Computed values

We ran GFN1-xTB (tight binding) on osbornite (TiN) (ε_[001] = +0.5%, uniaxial) and found that its ΔE vs. the undeformed cell is 0.278 meV atom⁻¹ and its σ_uniaxial (tensile > 0) is 1.293 GPa. We ran PET-MAD-S 1.6 (machine-learned potential) on Hf2ZrTiN4 in Cm, no. 8 (under biaxial strain of +3% in the (001) plane, other dimensions fixed) and found that its ΔE vs. the undeformed cell is 31.99 meV atom⁻¹ and its average in-plane stress (σ_xx + σ_yy)/2 (tensile > 0) is 13.98 GPa. We ran PET-OMAD-S (machine-learned potential) on Ta3CN2 in Pmm2 (-1.6% uniaxial strain along [100]) and found that its ΔE vs. the undeformed cell is 5.347 meV atom⁻¹ and its σ_uniaxial (tensile > 0) is -9.489 GPa. We ran EAM (force field) on AgCu4 in C2/m, no. 12 (+2% biaxial strain parallel to (100)) and found that its ΔE vs. the undeformed cell is 3.005 meV atom⁻¹ and its average in-plane stress (σ_xx + σ_yy)/2 (tensile > 0) is 0.984 GPa. We ran SevenNet-l3i5 (machine-learned potential) on LiLu2Pt in Fm-3m, no. 225 (ε_[001] = +1.6%, uniaxial) and found that its ΔE vs. the undeformed cell is 0.822 meV atom⁻¹ and its σ_uniaxial (tensile > 0) is 0.814 GPa. We ran PET-OMat-S (machine-learned potential) on PtPdNi2Ge4 in Pm, no. 6 (ε_[010] = -2.25%, uniaxial) and found that its ΔE vs. the undeformed cell is 1.554 meV atom⁻¹ and its σ_uniaxial (tensile > 0) is -1.361 GPa. We ran PBEsol on TiBiFe2O6 in R3 (-3% biaxial strain in the (11-20) plane, other dimensions held) (remark: doubtful) and found that its ΔE vs. the undeformed cell is 22.28 meV atom⁻¹. When InGaAlAs3 in P3m1 (-3% biaxial strain in the (0001) plane) is calculated with MACE-MPA-0 (machine-learned potential), the ΔE vs. the undeformed cell is 19.96 meV atom⁻¹ and the average in-plane stress (σ_xx + σ_yy)/2 (tensile > 0) is -4.362 GPa. When SnGe2Se3 in Cm, no. 8 (under biaxial strain of +1.6% in the (001) plane, other dimensions fixed) is calculated with PBE, the ΔE vs. the undeformed cell is 3.236 meV atom⁻¹ and the average in-plane stress (σ_xx + σ_yy)/2 (tensile > 0) is 1.307 GPa. When In2GeSiO7 in Cm, no. 8 (-1.2% biaxial strain parallel to (010)) is calculated with SevenNet-l3i5 (machine-learned potential), the ΔE vs. the undeformed cell is 2.063 meV atom⁻¹ and the average in-plane stress (σ_xx + σ_yy)/2 (tensile > 0) is -2.101 GPa. When MgTiNi2Bi2 in R3m (+2% biaxial strain in the (0001) plane, other dimensions held) is calculated with PBEsol, the ΔE vs. the undeformed cell is 9.804 meV atom⁻¹ and the average in-plane stress (σ_xx + σ_yy)/2 (tensile > 0) is 4.159 GPa. We ran LDA on GeBiSbTe4 in R3m, no. 160 (ε_[1-100] = +1.6%, uniaxial) and found that its ΔE vs. the undeformed cell is 1.049 meV atom⁻¹ and its σ_uniaxial (tensile > 0) is 0.633 GPa. When SiGe in R-3m, no. 166 (+1.5% biaxial strain parallel to (0001)) is calculated with GFN1-xTB (tight binding), the ΔE vs. the undeformed cell is 4.967 meV atom⁻¹ and the average in-plane stress (σ_xx + σ_yy)/2 (tensile > 0) is 2.236 GPa. When In4GaAs2Sb3 in Cm (-0.75% biaxial strain in the (100) plane) is calculated with PBEsol, the ΔE vs. the undeformed cell is 1.035 meV atom⁻¹ and the average in-plane stress (σ_xx + σ_yy)/2 (tensile > 0) is -0.701 GPa. We ran PET-OMat-S+D3(BJ) (machine-learned potential) on MgSiN2 in R3m, no. 160 (-3% biaxial strain parallel to (0001)) and found that its ΔE vs. the undeformed cell is 25.23 meV atom⁻¹ and its average in-plane stress (σ_xx + σ_yy)/2 (tensile > 0) is -13.32 GPa. When LiBS2 in P3m1, no. 156 (ε_[0001] = +2%, uniaxial) is calculated with SevenNet-l3i5 (machine-learned potential), the ΔE vs. the undeformed cell is 2.481 meV atom⁻¹ and the σ_uniaxial (tensile > 0) is 2.616 GPa. When Cd6TeS3Se2 in Cm, no. 8 (+1% biaxial strain parallel to (001)) is calculated with r2SCAN, the ΔE vs. the undeformed cell is 1.097 meV atom⁻¹ and the average in-plane stress (σ_xx + σ_yy)/2 (tensile > 0) is 0.627 GPa. We ran SevenNet-0 (machine-learned potential) on Ag5CuIn2 in Pmm2, no. 25 (+5.4% shear deformation between [100] and [001]) and found that its ΔE vs. the undeformed cell is 1.680 meV atom⁻¹ and its shearing stress (τ) is 0.567 GPa. When B4N3As in Pmm2 (+1% biaxial strain in the (100) plane, other dimensions held) is calculated with MACE-MPA-0 (machine-learned potential), the ΔE vs. the undeformed cell is 3.391 meV atom⁻¹ and the average in-plane stress (σ_xx + σ_yy)/2 (tensile > 0) is 6.900 GPa. When LiCuIn2Te4 in I-4 (+3% biaxial strain in the (001) plane) is calculated with PET-MAD-S 1.6 (machine-learned potential), the ΔE vs. the undeformed cell is 6.564 meV atom⁻¹ and the average in-plane stress (σ_xx + σ_yy)/2 (tensile > 0) is 1.087 GPa. We ran PET-MAD-S 1.6 (machine-learned potential) on YSc2In2N5 in R3m, no. 160 (+1.5% biaxial strain parallel to (0001)) and found that its ΔE vs. the undeformed cell is 7.074 meV atom⁻¹ and its average in-plane stress (σ_xx + σ_yy)/2 (tensile > 0) is 5.900 GPa. When LuScTa2Se8 in Cm (+1.5% biaxial strain in the (010) plane) is calculated with PBE, the ΔE vs. the undeformed cell is 2.596 meV atom⁻¹ and the average in-plane stress (σ_xx + σ_yy)/2 (tensile > 0) is 1.009 GPa. When Sr3CuFe2O6 in P4/mmm (+1.6% biaxial strain in the (001) plane) is calculated with PBEsol (remark: doubtful), the ΔE vs. the undeformed cell is 4.682 meV atom⁻¹. When HfZrTi2N4 in Pmmm, no. 47 (+0.8% biaxial strain parallel to (010)) is calculated with SevenNet-l3i5 (machine-learned potential), the ΔE vs. the undeformed cell is 2.284 meV atom⁻¹ and the average in-plane stress (σ_xx + σ_yy)/2 (tensile > 0) is 4.125 GPa. We ran GFN1-xTB (tight binding) on SnGeC14 in P-4m2 (-0.5% biaxial strain in the (001) plane) and found that its ΔE vs. the undeformed cell is 0.765 meV atom⁻¹ and its average in-plane stress (σ_xx + σ_yy)/2 (tensile > 0) is -3.359 GPa. When V6SiAs in Pm-3 (-1.5% uniaxial strain along [001], other dimensions held) is calculated with PET-OMAD-S (machine-learned potential), the ΔE vs. the undeformed cell is 2.982 meV atom⁻¹ and the σ_uniaxial (tensile > 0) is -5.169 GPa. When HfVO4 in P21/c, no. 14 (ε_[010] = -1.6%, uniaxial) is calculated with MACE-MPA-0 (machine-learned potential), the ΔE vs. the undeformed cell is 1.279 meV atom⁻¹ and the σ_uniaxial (tensile > 0) is -2.188 GPa. We ran MEAM (force field) on D022 VPd3 in I4/mmm, no. 139 (+2.4% biaxial strain parallel to (001)) and found that its ΔE vs. the undeformed cell is 6.665 meV atom⁻¹ and its average in-plane stress (σ_xx + σ_yy)/2 (tensile > 0) is 3.450 GPa. When h-BN in P63/mmc (-2.25% biaxial strain in the (0001) plane, other dimensions held) is calculated with LDA, the ΔE vs. the undeformed cell is 33.57 meV atom⁻¹ and the average in-plane stress (σ_xx + σ_yy)/2 (tensile > 0) is -28.48 GPa. When ZrTiSe4 in P2/m, no. 10 (+1.2% biaxial strain parallel to (100)) is calculated with r2SCAN+D3(BJ), the ΔE vs. the undeformed cell is 2.683 meV atom⁻¹ and the average in-plane stress (σ_xx + σ_yy)/2 (tensile > 0) is 1.625 GPa. We ran rigid-ion Morse (force field) on rutile SnO2 (ε_[001] = +3%, uniaxial) and found that its ΔE vs. the undeformed cell is 11.17 meV atom⁻¹ and its σ_uniaxial (tensile > 0) is 9.872 GPa. When HfZr3O8 in Pmm2, no. 25 (under biaxial strain of +1.5% in the (010) plane, other dimensions fixed) is calculated with r2SCAN, the ΔE vs. the undeformed cell is 6.064 meV atom⁻¹ and the average in-plane stress (σ_xx + σ_yy)/2 (tensile > 0) is 5.468 GPa.